Crystal	System	Functional	Remark	Initial-state Ga 1s core-level shift (CLS) from the mean Ga binding energy in the defect-free film [eV]	Change in the atom's initial-state Ga 1s binding energy on introducing the defect [eV]
amorphous Ga-Zn oxide (Ga:Zn = 1:5)	Ga atom (bonded to 4 O; 3.25 Å from the defect) at an O vacancy (charge +2; the missing O was bonded to 1 Ga and 3 Zn; nearest metals Ga at 2.0 Å, Zn at 2.1 Å, Zn at 2.6 Å, Zn at 2.7 Å and Ga at 3.2 Å)	r2SCAN	not checked against measurements; a learned potential made the glass; without the cell's charged background, about 0.2 eV higher per unit of positive charge; with the core hole its sign may differ	0.44	0.50
a-InGaZnO (In:Ga:Zn = 5:1:6)	Ga atom (bonded to 4 O; 3.09 Å from the defect) at interstitial H (charge -1; as a hydroxyl; nearest metals Zn at 2.4 Å, Zn at 2.4 Å, In at 2.6 Å, In at 2.7 Å and Ga at 3.1 Å)	r2SCAN	not checked against measurements; a learned potential made the glass; it may ionize in a larger cell; metals trap two of the electrons, and in HSE06 such forms are almost never as stable as charge +1; without the cell's charged background, about 0.2 eV higher per unit of positive charge; with the core hole its sign may differ	0.01	0.02
a-InGaZnO (In:Ga:Zn = 3:2:1)	Ga atom (bonded to 4 O; 3.25 Å from the defect) at an O vacancy holding one H (charge -1; as H on metal; the missing O was bonded to 1 In, 1 Ga and 1 Zn; nearest metals Zn at 1.9 Å, Ga at 1.9 Å, In at 2.2 Å, Ga at 3.2 Å and In at 3.7 Å)	r2SCAN	not checked against measurements; a learned potential made the glass; metals trap two of the electrons, and in HSE06 such forms are almost never as stable as charge +1; without the cell's charged background, about 0.2 eV higher per unit of positive charge; with the core hole its sign may differ	0.01	-0.27
amorphous gallium zinc oxide with an atomic Ga:Zn ratio of 5:1	Ga atom (bonded to 5 O; to 4 O without the defect; 3.58 Å from the defect) at an O vacancy (charge +2; the missing O was bonded to 3 Ga; nearest metals Ga at 2.0 Å, Ga at 2.1 Å, Ga at 2.7 Å, Ga at 2.9 Å and Ga at 3.3 Å)	r2SCAN	not checked against measurements; a learned potential made the glass; includes a lasting rearrangement of the glass; without the cell's charged background, about 0.2 eV higher per unit of positive charge; with the core hole its sign may differ	-0.12	-0.30
a-InGaZnO (In:Ga:Zn = 1:4:1)	Ga atom (bonded to 4 O; 3.79 Å from the defect) at interstitial H (charge -1; as H on metal; nearest metals In at 1.8 Å, In at 3.0 Å, Ga at 3.1 Å, Ga at 3.2 Å and Ga at 3.2 Å)	r2SCAN	not checked against measurements; a learned potential made the glass; usually not the lowest form at this charge; includes a lasting rearrangement of the glass; without the cell's charged background, about 0.2 eV higher per unit of positive charge; with the core hole its sign may differ	0.19	-0.03
amorphous indium gallium oxide with an atomic In:Ga ratio of 3:1	Ga atom (bonded to 5 O; 3.04 Å from the defect) at an O vacancy with one H 2.6 Å away (charge -1; as H on metal; the missing O was bonded to 3 In; the metals nearest to the vacant site are In at 1.6 Å, In at 2.2 Å, In at 2.5 Å, In at 2.8 Å and Ga at 3.0 Å)	r2SCAN	not checked against measurements; a learned potential made the glass; it may ionize in a larger cell; metals trap two of the electrons, and in HSE06 such forms are almost never as stable as charge +1; without the cell's charged background, about 0.2 eV higher per unit of positive charge; with the core hole its sign may differ	0.05	-0.03
amorphous gallium zinc oxide with an atomic Ga:Zn ratio of 1:1	Ga atom (bonded to 6 O; to 5 O without the defect; 3.91 Å from the defect) at an O vacancy (charge +2; the missing O was bonded to 4 Zn; nearest metals Zn at 2.3 Å, Zn at 2.5 Å, Zn at 2.7 Å, Zn at 2.7 Å and Ga at 3.3 Å)	r2SCAN	not checked against measurements; a learned potential made the glass; without the cell's charged background, about 0.2 eV higher per unit of positive charge; with the core hole its sign may differ	0.44	0.28
amorphous gallium zinc oxide with an atomic Ga:Zn ratio of 2:1	Ga atom (bonded to 4 O; 3.66 Å from the defect) at an O vacancy (charge 0; the missing O was bonded to 3 Ga; nearest metals Ga at 1.4 Å, Ga at 2.2 Å, Ga at 2.8 Å, Zn at 3.3 Å and Ga at 3.3 Å)	r2SCAN	not checked against measurements; a learned potential made the glass; with the core hole its sign may differ	-0.42	-0.07
a-InGaZnO (In:Ga:Zn = 2:3:1)	Ga atom (bonded to 5 O; 3.92 Å from the defect) at an O vacancy with one H 2.9 Å away (charge -1; as H on metal; the missing O was bonded to 2 In and 2 Ga; the metals nearest to the vacant site are Zn at 0.9 Å, In at 2.2 Å, In at 2.4 Å, Ga at 2.6 Å and Zn at 3.4 Å)	r2SCAN	not checked against measurements; a learned potential made the glass; metals trap two of the electrons, and in HSE06 such forms are almost never as stable as charge +1; without the cell's charged background, about 0.2 eV higher per unit of positive charge; with the core hole its sign may differ	-0.12	-0.09
a-InGaZnO (In:Ga:Zn = 10:1:1)	Ga atom (bonded to 4 O; to 5 O without the defect; 3.51 Å from the defect) at interstitial H (charge -1; as a hydroxyl; nearest metals Zn at 2.5 Å, In at 2.6 Å, In at 2.8 Å, In at 2.9 Å and In at 3.3 Å)	r2SCAN	not checked against measurements; a learned potential made the glass; it may ionize in a larger cell; metals trap two of the electrons, and in HSE06 such forms are almost never as stable as charge +1; without the cell's charged background, about 0.2 eV higher per unit of positive charge; with the core hole its sign may differ	0.09	-0.06
amorphous indium gallium oxide with an atomic In:Ga ratio of 1:5	Ga atom (bonded to 5 O; 3.07 Å from the defect) at interstitial H (charge -1; as a hydroxyl; nearest metals Ga at 2.2 Å, In at 2.6 Å, Ga at 2.8 Å, Ga at 2.8 Å and Ga at 3.1 Å)	r2SCAN	not checked against measurements; a learned potential made the glass; metals trap two of the electrons, and in HSE06 such forms are almost never as stable as charge +1; includes a lasting rearrangement of the glass; without the cell's charged background, about 0.2 eV higher per unit of positive charge; with the core hole its sign may differ	-0.40	-0.20
amorphous In-Ga oxide (In:Ga = 1:2)	Ga atom (bonded to 3 O and 1 H; to 4 O without the defect; 1.69 Å from the defect) at an O vacancy holding one H (charge +1; as H on metal; the missing O was bonded to 2 Ga; nearest metals Ga at 1.8 Å, Ga at 2.0 Å, Ga at 2.7 Å, In at 3.3 Å and In at 3.6 Å)	r2SCAN	not checked against measurements; a learned potential made the glass; without the cell's charged background, about 0.2 eV higher per unit of positive charge; with the core hole its sign may differ	0.97	0.83
amorphous Ga-Zn oxide (Ga:Zn = 1:2)	Ga atom (bonded to 5 O; 3.77 Å from the defect) at an O vacancy with one H 2.6 Å away (charge -1; as H on metal; the missing O was bonded to 4 Zn; the metals nearest to the vacant site are Zn at 1.5 Å, Zn at 1.6 Å, Zn at 1.8 Å, Zn at 2.1 Å and Zn at 3.5 Å)	r2SCAN	not checked against measurements; a learned potential made the glass; metals trap two of the electrons, and in HSE06 such forms are almost never as stable as charge +1; without the cell's charged background, about 0.2 eV higher per unit of positive charge; with the core hole its sign may differ	0.12	-0.06
amorphous form of Ga2O3	Ga atom (bonded to 4 O; 3.37 Å from the defect) at interstitial H (charge +1; as a hydroxyl; nearest metals Ga at 2.4 Å, Ga at 2.4 Å, Ga at 2.6 Å, Ga at 2.7 Å and Ga at 3.4 Å)	r2SCAN	not checked against measurements; a learned potential made the glass; without the cell's charged background, about 0.2 eV higher per unit of positive charge; with the core hole its sign may differ	0.64	0.15
amorphous In-Ga-Zn oxide (In:Ga:Zn = 2:1:2)	Ga atom (bonded to 4 O; 3.57 Å from the defect) (the higher in shift of 2 such) at an O vacancy (charge 0; the missing O was bonded to 2 In and 1 Zn; nearest metals In at 1.7 Å, In at 1.9 Å, Zn at 2.0 Å, Zn at 2.9 Å and Ga at 3.6 Å)	r2SCAN	not checked against measurements; a learned potential made the glass; with the core hole its sign may differ	0.28	0.08
a-InGaZnO (In:Ga:Zn = 2:1:3)	Ga atom (bonded to 4 O; 2.84 Å from the defect) at interstitial H (charge +1; as a hydroxyl; nearest metals Ga at 2.5 Å, In at 2.5 Å, Ga at 2.8 Å, Zn at 2.9 Å and In at 2.9 Å)	r2SCAN	not checked against measurements; a learned potential made the glass; without the cell's charged background, about 0.2 eV higher per unit of positive charge; with the core hole its sign may differ	0.17	0.13
amorphous form of InGaZnO4	Ga atom (bonded to 4 O; 3.29 Å from the defect) at an O vacancy with one H 2.2 Å away (charge -1; as H on metal; the missing O was bonded to 1 In, 1 Ga and 1 Zn; the metals nearest to the vacant site are In at 1.6 Å, Ga at 1.7 Å, Zn at 2.5 Å, Zn at 2.7 Å and Ga at 3.7 Å)	r2SCAN	not checked against measurements; a learned potential made the glass; metals trap two of the electrons, and in HSE06 such forms are almost never as stable as charge +1; without the cell's charged background, about 0.2 eV higher per unit of positive charge; with the core hole its sign may differ	-0.16	0.10
amorphous In-Ga-Zn oxide (In:Ga:Zn = 2:1:1)	Ga atom (bonded to 4 O; 3.32 Å from the defect) at an O vacancy with one H 3.7 Å away (charge -1; as H on metal; the missing O was bonded to 1 In, 1 Ga and 1 Zn; the metals nearest to the vacant site are In at 2.2 Å, In at 2.6 Å, Ga at 3.3 Å, Zn at 3.6 Å and Ga at 3.8 Å)	r2SCAN	not checked against measurements; a learned potential made the glass; it may ionize in a larger cell; metals trap two of the electrons, and in HSE06 such forms are almost never as stable as charge +1; includes a lasting rearrangement of the glass; without the cell's charged background, about 0.2 eV higher per unit of positive charge; with the core hole its sign may differ	-0.16	-0.35
amorphous indium gallium oxide with an atomic In:Ga ratio of 1:1	Ga atom (bonded to 4 O; 3.45 Å from the defect) at an O vacancy holding one H (charge -1; as H on metal; the missing O was bonded to 2 In and 2 Ga; nearest metals Ga at 2.3 Å, In at 2.3 Å, Ga at 2.5 Å, In at 2.7 Å and Ga at 2.8 Å)	r2SCAN	not checked against measurements; a learned potential made the glass; it may ionize in a larger cell; metals trap two of the electrons, and in HSE06 such forms are almost never as stable as charge +1; without the cell's charged background, about 0.2 eV higher per unit of positive charge; with the core hole its sign may differ	0.25	-0.06
a-InGaZnO (In:Ga:Zn = 4:1:1)	Ga atom (with a share of the trapped electrons; neighbours O at 1.86, 1.91 and 1.96 Å; nearest metal In at 2.78 Å; 4.8 Å from the defect) at an O vacancy holding one H (charge -1; as H on metal; the missing O was bonded to 3 In; nearest metals In at 2.0 Å, In at 2.1 Å, In at 2.3 Å, In at 3.1 Å and In at 3.3 Å)	r2SCAN	not checked against measurements; a learned potential made the glass; metals trap two of the electrons, and in HSE06 such forms are almost never as stable as charge +1; includes a lasting rearrangement of the glass; without the cell's charged background, about 0.2 eV higher per unit of positive charge; with the core hole its sign may differ	0.41	0.19
a-InGaZnO (In:Ga:Zn = 4:2:3)	Ga atom (bonded to 4 O; 2.50 Å from the defect) at an O vacancy with one H 2.7 Å away (charge -1; as H on metal; the missing O was bonded to 1 In, 1 Ga and 1 Zn; the metals nearest to the vacant site are Zn at 1.8 Å, In at 1.8 Å, In at 2.8 Å, In at 2.9 Å and Ga at 3.1 Å)	r2SCAN	not checked against measurements; a learned potential made the glass; metals trap two of the electrons, and in HSE06 such forms are almost never as stable as charge +1; without the cell's charged background, about 0.2 eV higher per unit of positive charge; with the core hole its sign may differ	-0.40	-0.06
a-InGaZnO (In:Ga:Zn = 3:1:2)	Ga atom (bonded to 4 O; 3.80 Å from the defect) at an O vacancy with one H 4.4 Å away (charge -1; as H on metal; the missing O was bonded to 3 In; the metals nearest to the vacant site are In at 1.5 Å, In at 2.2 Å, Ga at 2.5 Å, In at 2.7 Å and In at 3.5 Å)	r2SCAN	not checked against measurements; a learned potential made the glass; it may ionize in a larger cell; metals trap two of the electrons, and in HSE06 such forms are almost never as stable as charge +1; includes a lasting rearrangement of the glass; without the cell's charged background, about 0.2 eV higher per unit of positive charge; with the core hole its sign may differ	-0.31	-0.06
a-InGaZnO (In:Ga:Zn = 1:3:6)	Ga atom (with a share of the trapped electrons; neighbours O at 1.84, 1.87 and 1.90 Å; nearest metal In at 2.63 Å; 1.93 Å from the defect) at an O vacancy (charge 0; the missing O was bonded to 1 In, 1 Ga and 2 Zn; nearest metals In at 1.6 Å, Ga at 1.9 Å, Zn at 2.1 Å, Zn at 2.1 Å and Zn at 3.5 Å)	r2SCAN	not checked against measurements; a learned potential made the glass; with the core hole its sign may differ	0.42	0.34
amorphous indium gallium oxide with an atomic In:Ga ratio of 2:1	Ga atom (bonded to 5 O; 2.84 Å from the defect) at an O vacancy holding one H (charge +1; as H on metal; the missing O was bonded to 2 In and 2 Ga; nearest metals In at 1.9 Å, Ga at 2.0 Å, In at 2.1 Å, Ga at 2.9 Å and Ga at 3.6 Å)	r2SCAN	not checked against measurements; a learned potential made the glass; includes a lasting rearrangement of the glass; without the cell's charged background, about 0.2 eV higher per unit of positive charge; with the core hole its sign may differ	0.06	-0.03
amorphous In-Ga-Zn oxide (In:Ga:Zn = 1:3:2)	Ga atom (bonded to 4 O; 3.46 Å from the defect) at an O vacancy holding two H (charge +2; as one H on metal and a hydroxyl; the missing O was bonded to 2 Ga and 2 Zn; nearest metals Zn at 1.5 Å, Ga at 1.9 Å, Zn at 2.2 Å, Ga at 2.3 Å and Ga at 3.3 Å)	r2SCAN	not checked against measurements; a learned potential made the glass; without the cell's charged background, about 0.2 eV higher per unit of positive charge; with the core hole its sign may differ	0.38	-0.03